Calculated properties

hexagonal Ca3BPO3 (space group P6_3/mmc), selenium on the phosphorus site (Se(P)), 1 in every 6 substituted / DFT (LDA) (remark: doubtful: the moment doesn't fit the electron count, so bands are partly filled on this k-mesh) / net spin magnetisation per cell 0.759 μB / largest local spin magnetic moment μ_spin 0.027 μB